Calculated properties

Task: estimate the MACE-MPA-0 (machine-learned potential) result for MgScAlHfO6 [#146].
Answer: frequency of the lowest Γ-point optical mode (negative values denote imaginary frequencies) 176.7 cm⁻¹

Q: What does HISS give for CrMoFe2As4 [Pm]?
A: The net spin moment is 1.0 μB/atom.